Computed values

Calculations on the gas-phase dissociation AlMe(acac) → AlMe + acac (acac: acetylacetonato) with ωB97M-V//ωB97X-D3(BJ) (remark: not checked against measurements) yield a dissociation energy at 0 K of 3.86 eV.
With ωB97M-V//ωB97X-D3(BJ), we obtain for the gas-phase dissociation GaMe2(iBu) → GaMe(iBu) + CH3 (remark: not checked against measurements) a dissociation energy at 0 K of 3.24 eV.
Calculations on the dissociation of gaseous GaCl3(CO) into GaCl3 and CO with ωB97M-V//ωB97X-D3(BJ) (remark: not checked against measurements) yield a dissociation energy at 0 K of 0.29 eV.
With r²SCAN-D4//ωB97X-D3(BJ), we obtain for the gas-phase dissociation Rh(CO)(NO) → Rh(CO) + NO (remark: not checked against measurements) a dissociation energy at 0 K of 2.90 eV.
Calculations on the gas-phase dissociation GeMeI → GeMe + I with CCSD(T)//ωB97X-D3(BJ) (remark: not checked against measurements) yield a dissociation energy at 0 K of 2.83 eV.
With PBE0-D3(BJ)//ωB97X-D3(BJ), we obtain for the gas-phase dissociation CHFBr2 → CHBr2 + F (remark: not checked against measurements) a dissociation energy at 0 K of 4.47 eV.
With ωB97M-V//ωB97X-D3(BJ), we obtain for the gas-phase dissociation Ru(EtCp)Me → Ru(EtCp) + CH3 (remark: not checked against measurements) a dissociation energy at 0 K of 2.97 eV.
With CCSD(T)//ωB97X-D3(BJ), we obtain for the gas-phase dissociation SiH2(nBu) → SiH(nBu) + H (remark: not checked against measurements) a dissociation energy at 0 K of 2.86 eV.
With ωB97M-V//ωB97X-D3(BJ), we obtain for the gas-phase dissociation 1,3-C4H6 → CH2CHCCH2 + H (parent molecule: 1,3-butadiene) (remark: not checked against measurements) a dissociation energy at 0 K of 4.20 eV.
With PBE0-D3(BJ)//ωB97X-D3(BJ), we obtain for the gas-phase dissociation AlH2(NMe2) → AlH(NMe2) + H (remark: not checked against measurements) a dissociation energy at 0 K of 3.43 eV.
Calculations on the gas-phase dissociation AsOF → AsF + O with PBE0-D3(BJ)//ωB97X-D3(BJ) (remark: not checked against measurements) yield a dissociation energy at 0 K of 5.30 eV.
With B2GP-PLYP-D3(BJ)//ωB97X-D3(BJ), we obtain for the gas-phase dissociation SnEt3 → SnEt2 + C2H5 (remark: not checked against measurements) a dissociation energy at 0 K of 1.47 eV.
Calculations on the unimolecular decomposition of CFI3(g) to CFI2(g) and I(g) with B2GP-PLYP-D3(BJ)//ωB97X-D3(BJ) (remark: not checked against measurements) yield a dissociation energy at 0 K of 1.83 eV.
With ωB97M-V//ωB97X-D3(BJ), we obtain for the gas-phase dissociation HfCl3(NH2) → HfCl2(NH2) + Cl (remark: not checked against measurements) a dissociation energy at 0 K of 5.29 eV.
With CCSD(T)//ωB97X-D3(BJ), we obtain for the gas-phase dissociation Sn(vinyl)2 → Sn(vinyl) + C2H3 (remark: not checked against measurements) a dissociation energy at 0 K of 2.81 eV.
Calculations on the gas-phase dissociation InBr3(py) → InBr3 + pyridine (py: pyridine) with B2GP-PLYP-D3(BJ)//ωB97X-D3(BJ) (remark: not checked against measurements) yield a dissociation energy at 0 K of 1.41 eV.